optB88-vdW predicts that Ta5Ti3Si8 (Cm, no. 8) (remark: doubtful: it includes the strain energy of another functional's geometry) has an energy of mixing from TiSi and TaSi in the Pnma structure of -20.36 meV/atom.